We ran r2SCAN+rVV10 on initially bare 4H-SiC(11-20), after adsorbing 3.7 Br per nm² (1.07 nm² cell) (remark: from a provisional projection) and found that its average ICOHP of the Br-Si bonds for added Br coordinated to 1 Si is -6.64 eV and its ICOBI-derived mean bond order of Br–Si bonds formed by added Br having 1 Si in the first coordination shell is 0.89.